[ωB97M-V//ωB97X-D3(BJ)] gaseous Fe(O2CH)2, name: bis(formato)iron (remark: not checked against measurements; the double hybrid and the other functionals disagree): vertical electron affinity = 0.58 eV
[r2SCAN+rVV10] single Mn atom adsorbed on clean AlN(10-10) (remark: this method missed its lab check on barriers): hopping diffusion barrier in the easiest direction = 0.349 eV, hopping diffusion barrier in the second easiest direction = 1.360 eV
[rev-vdW-DF2] decomposition reaction Ni(PF3)4(g) → Ni(s) + 4PF3(g) (remark: this method missed its lab check, putting depositions too far uphill): electronic reaction energy = 1.91 eV, reaction free energy with each gas at 1 bar (200 °C) = -0.60 eV, reaction free energy with each gas at 1 bar (300 °C) = -1.07 eV, reaction free energy with each gas at 1 bar (400 °C) = -1.52 eV
[transition-state theory on optB88-vdW//r2SCAN+rVV10] clean W(110), dichlorobis(cyclopentadienyl)hafnium adsorbed on a full inhibitor layer of (dimethylamino)trimethylsilane (bound by SiMe3(NMe2) → SiC5H14N* + ½ H2; 2.0 per nm²), less one molecule per cell,, slab cell with a surface area of 1.48 nm² (remark: not checked against measurements; with estimated vibrations): Arrhenius activation energy of molecular desorption (250 °C) = 1.74 eV, log10 of the rate constant of molecular desorption in s⁻¹ (150 °C) = -2.0, log10 of the rate constant of molecular desorption in s⁻¹ (250 °C) = 2.0, log10 of the rate constant of molecular desorption in s⁻¹ (350 °C) = 4.7